Simulation summary

ordered Hg0.6Zn0.4Se0.2Te0.8(010) slab in Imm2, t_film = 4.4 Å by HISS → calculated bandgap 2.31 eV